Computed values

| formula | system | theory | remark | chain tilt with respect to the substrate normal [degrees] |
|---|---|---|---|---|
| bare tetragonal SrTiO3(001), TiO2-ended | ordered monolayer of the alcohol C4H10O (R-OH → RO* + H*, R = butyl, H* on a surface anion), 1-molecule cell, 3.3 molecules/nm² | rev-vdW-DF2 | this kind of calculation missed its lab check; such tilts were far too large | 82 |
| adsorbate-free Al(111) surface | ordered monolayer of the thiol C11H22S (R-SH → RS* + ½ H2, R = undec-10-enyl), 1-molecule cell, 3.63 molecules/nm² | rev-vdW-DF2 | this kind of calculation missed its lab check; such tilts were far too large | 50 |
| bare β-Ga2O3(010) | ordered monolayer of the amine C8H19N (R-NH2 → RNH2*, R = octyl), 1.46 molecules per nm², 1 per cell | rev-vdW-DF2 | this kind of calculation missed its lab check; such tilts were far too large | 85 |
| adsorbate-free Pt(111) surface | ordered monolayer of the carboxylic acid C12H22O2 (R-COOH → RCOO* + ½ H2, R = undec-10-enyl), 1-molecule cell, 3.75 molecules/nm² | rev-vdW-DF2 | this kind of calculation missed its lab check; such tilts were far too large | 47 |
| clean (110) facet of RuO2 | ordered monolayer of the thiol C8H18S (R-SH → RS* + H*, R = octyl, H* on a surface anion), 1-molecule cell, 2.55 molecules/nm² | rev-vdW-DF2 | this kind of calculation missed its lab check; r2SCAN+rVV10's magnetism here may be an artefact; such tilts were far too large; without spin, though the layer may be magnetic | 64 |
| H-terminated Ge(111) (one H per surface Ge atom) | ordered monolayer of the alkene C20H40 (Ge-H* + R-CH=CH2 → Ge-CH2CH2R*, R = octadecyl), 1-molecule cell, 3.61 molecules/nm² | rev-vdW-DF2 | this kind of calculation missed its lab check; such tilts were far too large | 52 |
| adsorbate-free Rh(111) surface | ordered monolayer of the alcohol C8H18O (R-OH → RO* + ½ H2, R = octyl), 1-molecule cell, 4.02 molecules/nm² | rev-vdW-DF2 | this kind of calculation missed its lab check; such tilts were far too large | 43 |
| bare α-Al2O3(1-102) | ordered monolayer of the amine C18H39N (R-NH2 → RNH2*, R = octadecyl), 4.11 molecules per nm², 1 per cell | rev-vdW-DF2 | this kind of calculation missed its lab check; such tilts were far too large | 46 |
| adsorbate-free Ta(110) surface | ordered monolayer of the phosphonic acid C11H23O3P (R-PO(OH)2 → RPO3H* + ½ H2, R = undec-10-enyl), 1-molecule cell, 4.35 molecules/nm² | rev-vdW-DF2 | this kind of calculation missed its lab check; such tilts were far too large | 39 |
| bare (-111)-oriented monoclinic ZrO2 surface | ordered monolayer of the thiol C6HF5S (R-SH → RS* + H*, R = pentafluorophenyl, H* on a surface anion), 1-molecule cell, 2.25 molecules/nm² | rev-vdW-DF2 | this kind of calculation missed its lab check; such tilts were far too large | 52 |
| clean (110) facet of RuAl | ordered monolayer of the alkyne C6H10 (R-C≡CH → RCC* + ½ H2, R = butyl), 1-molecule cell, 3.99 molecules/nm² | rev-vdW-DF2 | this kind of calculation missed its lab check; r2SCAN+rVV10's magnetism here may be an artefact; such tilts were far too large | 42 |
| diamond(111), with one H on each top C atom | ordered monolayer of the alkyne C14H26 (C-H* + R-C≡CH → C-CH=CHR*, R = dodecyl), 4.56 molecules per nm², 1 per cell | rev-vdW-DF2 | this kind of calculation missed its lab check; such tilts were far too large | 38 |
| clean (110) facet of NiAl | ordered monolayer of the amine C12H27N (R-NH2 → RNH2*, R = dodecyl), 1-molecule cell, 4.33 molecules/nm² | rev-vdW-DF2 | this kind of calculation missed its lab check; such tilts were far too large | 39 |
| clean (10-10) facet of AlN | ordered monolayer of the phosphonic acid C12H27O3P (R-PO(OH)2 → RPO3H* + H*, R = dodecyl, H* on a surface anion), 1-molecule cell, 3.24 molecules/nm² | rev-vdW-DF2 | this kind of calculation missed its lab check; such tilts were far too large; protons moved, so the layer isn't quite the equation's product | 53 |
| bare Co(0001) | ordered monolayer of the phosphonic acid C10H6F17O3P (R-PO(OH)2 → RPO3* + H2, R = 1H,1H,2H,2H-perfluorodecyl), 2.72 molecules per nm², 1 per cell | rev-vdW-DF2 | this kind of calculation missed its lab check; such tilts were far too large | 47 |
| adsorbate-free Au(111) surface | ordered monolayer of the thiol C11H24OS (R-SH → RS* + ½ H2, R = 11-hydroxyundecyl), 1-molecule cell, 4.58 molecules/nm² | rev-vdW-DF2 | this kind of calculation missed its lab check; without the metal adatoms that real thiolates bind; such tilts were far too large; without the herringbone reconstruction | 39 |
| clean (100) facet of TiN | ordered monolayer of the sulfonic acid C10H5F17O3S (R-SO3H → RSO3* + ½ H2, R = 1H,1H,2H,2H-perfluorodecyl), 1-molecule cell, 2.8 molecules/nm² | rev-vdW-DF2 | this kind of calculation missed its lab check; such tilts were far too large | 47 |
| rutile TiO2, clean (110) surface | ordered monolayer of the sulfonic acid C4H10O3S (R-SO3H → RSO3* + H*, R = butyl, H* on a surface anion), 1-molecule cell, 2.61 molecules/nm² | rev-vdW-DF2 | this kind of calculation missed its lab check; sensitive to the slab's thickness; such tilts were far too large | 88 |
| clean (100) facet of MgO | ordered monolayer of the amine C4H11N (R-NH2 → RNH2*, R = butyl), 1-molecule cell, 3.79 molecules/nm² | rev-vdW-DF2 | this kind of calculation missed its lab check; such tilts were far too large | 60 |